[HSE06, with r2SCAN's spin-orbit correction] arsenopyrite-type RhP2: calculated photodiode Eg = 0.92 eV
[r²SCAN] KC2O2N5 (space group P21/c, no. 14): volumetric mass density = 2.03 g/cm3, energy relative to the most stable decomposition products = 737 meV per atom, cohesive energy (E_coh) = 4.53 eV/atom
[r²SCAN] Pd2In3 (space group P-3m1): r2SCAN resistivity of a square wire of width 8 nm at 300 K = 21.0 micro-ohm cm
[PBEsol, with HSE06's band energies] ZnBeO2 (space group I-42d, no. 122): electron weighted mobility μw (mobility × DOS mass^(3/2)) = 46 cm²/Vs, electron mobility along the c axis of a tetragonal, trigonal or hexagonal crystal = 160 cm²/Vs
[G0W0 from r2SCAN] LaAsO3 (space group P21/m, no. 11): Nv*K* (holes, G_0W_0) = 3.1, mh* (G0W0, lightest direction) = 0.67 m₀, G₀W₀ quasiparticle hole mass in the direction of largest mass = 8.48 m₀, assured Fermi surface complexity factor for holes from G0W0 = 2.5, assured G0W0 hole DOS effective mass = 2.15 m₀
[r²SCAN] CaLu2Co9 (space group R-3m, no. 166): formation enthalpy = -0.1 eV/atom
[HSE] Sc2CBr2 (space group R-3m, no. 166): n-channel DIBL coefficient = 88 mV/V, longitudinal electron mobility μn in the channel = 88.2 cm²/Vs, POP scattering rate for electrons in the channel = 45.8 per ps, inverse subthreshold slope of the n-channel FET = 75 mV per decade
[r2SCAN+rVV10] CuSi2P3 (space group Cc), (101) surface: surface energy = 1.1 J/m²
[r²SCAN] Ca2Au3Ga2 (space group Cmcm, no. 63): volumetric mass density = 8.98 g/cm3, energy relative to the most stable decomposition products = 17 meV per atom, cohesive energy (E_coh) = 3.58 eV/atom, density of states at the Fermi energy = 0.35 per eV per atom
[r²SCAN] Zn3In2Te6 (space group C2): formation enthalpy = -0.5 eV/atom
[r²SCAN] Ca4Os6O19 (space group I23, no. 197): rigidity modulus = 50 GPa, Young's modulus E = 133 GPa
[r2SCAN+rVV10] TiVSnC (space group P63mc, no. 186): volumetric mass density = 6.78 g/cm3, energy relative to the most stable decomposition products = 21 meV per atom, cohesive energy (E_coh) = 5.87 eV/atom, density of states at the Fermi energy = 0.54 per eV per atom